Crystal & System & Theory & Atomic p spin population ρp (PAW sphere) [electrons] \\
\hline
monoclinic HfO2 & Sn_Hf–Y_Hf pair, charge +1, spin 1, about C1 symmetry, nucleus: O with 3 Hf at 2.15 to 2.20 Å and 1 O at 2.25 Å, 4.55 Å from the atom with the most spin & HSE06 & 0.514 \\